First-principles data

When RbPuGeTe3 [P21/m] is calculated with r²SCAN+rVV10, the magnitude of e²qQ/h at the Ge site is 33.0 MHz and the highest NQR transition frequency for Ge is 5.42 MHz.

When Rb2NbI4Cl2 [C2/m] is calculated with r²SCAN+rVV10, the magnitude of e²qQ/h at the Nb site is 16.3 MHz, the highest NQR transition frequency for Nb is 2.71 MHz, the principal component of the electric field gradient at the iodine site is 30.5 ×10²¹ V/m², the I-site field-gradient asymmetry parameter is 0.17, the magnitude of e²qQ/h at the I site is 507 MHz and the highest NQR transition frequency for I is 151 MHz.

We ran DFT-r2SCAN on Mg5ZnGa [P4/mmm] and found that its magnitude of e²qQ/h at the Ga site is 14.2 MHz and its highest NQR transition frequency for Ga is 7.09 MHz.

When Ac2PH2I [P-3m1] is calculated with DFT-r2SCAN, the magnitude of e²qQ/h at the H site is 0.021 MHz, the highest NQR transition frequency for H is 0.016 MHz, the principal component of the electric field gradient at the iodine site is 13.2 ×10²¹ V/m², the I-site field-gradient asymmetry parameter is 0.00, the magnitude of e²qQ/h at the I site is 219 MHz and the highest NQR transition frequency for I is 65.7 MHz.

We ran DFT-r2SCAN on La4MgZn2Al [R-3m] and found that its magnitude of e²qQ/h at the Zn site is 0.546 MHz, its highest NQR transition frequency for Zn is 0.164 MHz and its principal component of the electric field gradient at the aluminum site is -0.01 ×10²¹ V/m².

When ZrPt6In [P4/mmm] is calculated with DFT-r2SCAN, the magnitude of e²qQ/h at the In site is 30.6 MHz and the highest NQR transition frequency for In is 5.10 MHz.

We ran DFT-r2SCAN on SrCaPd4In2 [P-6m2] and found that its magnitude of e²qQ/h at the Ca site is 2.45 MHz, its highest NQR transition frequency for Ca is 0.525 MHz, its principal component of the electric field gradient at the indium site is 18.9 ×10²¹ V/m², its In-site field-gradient asymmetry parameter is 0.00, its magnitude of e²qQ/h at the In site is 352 MHz and its highest NQR transition frequency for In is 58.7 MHz.

We ran r²SCAN+U on NiCoP2O7 [C2] and found that its magnitude of e²qQ/h at the Co site is 91.0 MHz, its highest NQR transition frequency for Co is 19.5 MHz, its principal component of the electric field gradient at the phosphorus site is 6.44 ×10²¹ V/m² and its P-site field-gradient asymmetry parameter is 0.03.